First-principles data

Crystal; Symmetry; System; Theory; Remark; Result
non-crystalline Ga-Zn oxide of metal composition Ga:Zn = 1:1; -; O atom (of those within 4 Å) whose 1s level changes most at an O vacancy (charge +2); LAK with a full core hole on r²SCAN geometries; "such values missed their lab check; a learned potential made the glass; most sites include a lasting rearrangement of the glass"; "scatter (1σ) of the shift of the centroid of the O K-edge absorption (over 36 sites) 0.26 eV; shift of the centroid of the O K-edge absorption (relative to the same atom without the defect, mean over the 12 sites where it's bonded to 2 Ga and 1 Zn) 0.02 eV; shift of the centroid of the O K-edge absorption (relative to the same atom without the defect, mean over the 3 sites where it's bonded to 2 Ga and 2 Zn) -0.17 eV; shift of the centroid of the O K-edge absorption (relative to the same atom without the defect, mean over the 5 sites where it's bonded to 3 Ga) -0.22 eV; shift of the centroid of the O K-edge absorption (relative to the same atom without the defect, mean over the 5 sites where it's bonded to 3 Ga and 1 Zn) -0.13 eV; shift of the centroid of the O K-edge absorption (relative to the same atom without the defect, mean over the 7 sites where it's bonded to 1 Ga and 2 Zn) 0.01 eV"
HfZrO4; #7; Mg substituting for Hf next to W substituting for Hf (Mg_Hf–W_Hf), polar orthorhombic phase, Hf and Zr in alternate (001) planes, charge -2, spin 1, about C1 symmetry, nucleus: O with 1 W at 2.02 Å and 2 Zr at 2.06 to 2.16 Å, 2.02 Å from the atom with the most spin; DD-PBE0 on HSE06 geometries; -; "isotropic ¹⁷O hyperfine coupling a 1.00 MHz; axial ¹⁷O hyperfine coupling b (A∥ = a + 2b) 2.80 MHz; quadrupole coupling eQVzz/h of ¹⁷O -2.58 MHz; net spin on the atom (in its Voronoi cell) 0.068 electrons"
WBr5 + SiH2Cl2 → WBr4Cl + SiH2BrCl (gas-phase ligand exchange); -; -; transition-state theory with Eckart tunneling on PW6B95-D3(BJ)//ωB97X-D3(BJ); "not checked against measurements; strong spin-orbit coupling is left out"; "log10 of the rate constant in cm³ molecule⁻¹ s⁻¹ (100 °C, high-pressure limit) -23.6; log10 of the rate constant in cm³ molecule⁻¹ s⁻¹ (200 °C, high-pressure limit) -22.0; log10 of the rate constant in cm³ molecule⁻¹ s⁻¹ (300 °C, high-pressure limit) -20.8; log10 of the rate constant in cm³ molecule⁻¹ s⁻¹ (400 °C, high-pressure limit) -20.0"
InN (P63mc) with O on 6.25% of the N sites (2.0×10²¹ cm⁻³); -; periodic array of neutral dopants, at the undoped r2SCAN lattice, no spin-orbit coupling; r²SCAN; the same calculation in HSE06 missed its lab check; "rise of the absorption edge (undoped host with as many electrons in rigid bands) 2.332 eV; optical effective mass (undoped host with as many electrons in rigid bands) 0.576 m_e; unscreened plasma energy (undoped host with as many electrons in rigid bands) 2.19 eV"
amorphous In-Ga-Zn oxide (In:Ga:Zn = 1:4:1); -; O atom (bonded to 3 Ga at 1.82 to 1.99 Å), defect-free, quenched sample 7; LAK on r²SCAN geometries; "such values missed their lab check; a learned potential made the glass"; quadrupole coupling C_Q of ¹⁷O 3.71 MHz
ZrSi2; #63; Pd diffusing by the vacancy mechanism, replacing Si, paired with a vacancy on the Si sublattice, axis lengths c < a < b; optB86b-vdW on r²SCAN geometries; not checked against measurements; solute-vacancy binding energy (positive if they attract) -0.23 eV
P substituting for Al at the Σ7 (321)[-111] symmetric tilt grain boundary in CsCl-type RuAl; -; 1.0 solute atoms per nm²; GGA-PBEsol; not checked against measurements; segregation energy from the same sort of site in bulk RuAl (negative if bound) (most stable site) -0.54 eV
IrO2; #136; Rh substituting for Ir (Rh_Ir); PBEsol on r²SCAN geometries; not checked against measurements; solution energy (against bulk Rh and bulk Ir) -0.21 eV